Calculated properties

formula & case & theory & remark & log10 of an upper bound on the high-pressure rate constant in s⁻¹ (200 °C) & log10 of an upper bound on the high-pressure rate constant in s⁻¹ (300 °C) & log10 of an upper bound on the high-pressure rate constant in s⁻¹ (400 °C) \\
\hline
gas-phase reaction Nb(NtBu)(OiPr)3 → Nb(NtBu)(OiPr)2 + OiPr & - & a collision-limit estimate on PBE0-D3(BJ) & not checked against measurements & -27.0 & -18.5 & -12.5 \\
gas-phase reaction SnMe(OH)3 → SnMe(OH)2 + OH & - & a collision-limit estimate on r²SCAN-D4//PBE0-D3(BJ) & not checked against measurements & -22.1 & -15.0 & -10.1 \\
gas-phase reaction MoF(OH)4 → Mo(OH)4 + F & - & a collision-limit estimate on r²SCAN-D4//PBE0-D3(BJ) & not checked against measurements & -34.6 & -25.5 & -19.0 \\
gas-phase reaction SnMe3Cl → SnMe3 + Cl & - & a collision-limit estimate on ωB97M-V//PBE0-D3(BJ) & not checked against measurements & -29.2 & -21.2 & -15.5 \\
gas-phase reaction MgBr → Mg + Br & - & a collision-limit estimate on CCSD(T)//PBE0-D3(BJ) & not checked against measurements & -13.5 & -8.7 & -5.3 \\
gas-phase reaction Te(iPr)2 → Te(iPr) + iPr & - & a collision-limit estimate on r²SCAN-D4//PBE0-D3(BJ) & not checked against measurements & 0.4 & 3.9 & 6.3 \\
gas-phase reaction Zr(OMe)3(SH) → Zr(OMe)3 + SH & - & a collision-limit estimate on r²SCAN-D4//PBE0-D3(BJ) & not checked against measurements & -23.2 & -15.9 & -10.8 \\
gas-phase reaction BCl(NH2)2 → BCl(NH2) + NH2 & - & a collision-limit estimate on CCSD(T)//PBE0-D3(BJ) & not checked against measurements & -39.9 & -29.7 & -22.5 \\
the gas-phase reaction Hf(allyl)(NMe2)3 → Hf(NMe2)3 + allyl & - & a collision-limit estimate on CCSD(T)//PBE0-D3(BJ) & not checked against measurements; the program warned about an electronic state & -12.4 & -6.8 & -3.0 \\
gas-phase reaction Rh(Me-amd)(CO)2 → Rh(CO)2 + Me-amd & Me-amd: N,N'-dimethylacetamidinato & a collision-limit estimate on ωB97M(2)//PBE0-D3(BJ) & not checked against measurements; far from the other functionals & -24.5 & -16.7 & -11.1 \\
the gas-phase reaction Cu(iPrCp) → Cu + iPrCp & - & a collision-limit estimate on r²SCAN-D4//PBE0-D3(BJ) & not checked against measurements & -5.8 & -1.9 & 0.9 \\
gas-phase reaction GaCl2(OtBu) → GaCl2 + OtBu & - & a collision-limit estimate on ωB97M(2)//PBE0-D3(BJ) & not checked against measurements & -21.7 & -14.4 & -9.4 \\
gas-phase reaction AlMe2(acac) → AlMe(acac) + Me & acac: acetylacetonato & a collision-limit estimate on PBE0-D3(BJ) & not checked against measurements & -20.5 & -13.7 & -9.0 \\
gas-phase reaction Ga(NEt2) → Ga + NEt2 & - & a collision-limit estimate on ωB97M-V//PBE0-D3(BJ) & not checked against measurements & -15.8 & -10.1 & -6.1 \\
gas-phase reaction ZnCl2(OH2) → ZnCl2 + H2O & - & a collision-limit estimate on CCSD(T)//PBE0-D3(BJ) & not checked against measurements & 9.1 & 10.2 & 10.9 \\
gas-phase reaction Zr(NH2)4 → Zr(NH2)3 + NH2 & - & a collision-limit estimate on PBE0-D3(BJ) & not checked against measurements & -26.3 & -18.6 & -13.3 \\
gas-phase reaction GeCl3(NiPr2) → GeCl3 + NiPr2 & - & a collision-limit estimate on ωB97M(2)//PBE0-D3(BJ) & not checked against measurements & -13.7 & -7.8 & -3.7 \\
gas-phase reaction Pt(PF3)4 → Pt(PF3)3 + PF3 & - & a collision-limit estimate on r²SCAN-D4//PBE0-D3(BJ) & not checked against measurements & 7.0 & 9.5 & 11.2 \\
gas-phase reaction Zn(CF3)Cl → Zn(CF3) + Cl & - & a collision-limit estimate on r²SCAN-D4//PBE0-D3(BJ) & not checked against measurements & -31.0 & -22.6 & -16.7 \\
the gas-phase reaction MoCl4(NMe2) → MoCl3(NMe2) + Cl & - & a collision-limit estimate on ωB97M-V//PBE0-D3(BJ) & not checked against measurements & -6.6 & -2.6 & 0.3 \\
gas-phase reaction Ru(PhEt)(tBu-dad) → Ru(PhEt) + tBu-dad & PhEt: ethylbenzene, tBu-dad: 1,4-di-tert-butyl-1,4-diazabutadiene & a collision-limit estimate on r²SCAN-D4//PBE0-D3(BJ) & not checked against measurements; the functionals disagree widely; the program warned about an electronic state & -18.0 & -11.1 & -6.2 \\
gas-phase reaction Hf(MeCp)I3 → Hf(MeCp)I2 + I & - & a collision-limit estimate on ωB97M(2)//PBE0-D3(BJ) & not checked against measurements & -20.7 & -14.1 & -9.4 \\
gas-phase reaction PtCp2 → PtCp + Cp & - & a collision-limit estimate on r²SCAN-D4//PBE0-D3(BJ) & not checked against measurements & -13.5 & -7.5 & -3.3 \\
gas-phase reaction AuMe3(PH3) → AuMe3 + PH3 & - & a collision-limit estimate on CCSD(T)//PBE0-D3(BJ) & not checked against measurements & 5.3 & 7.4 & 8.9 \\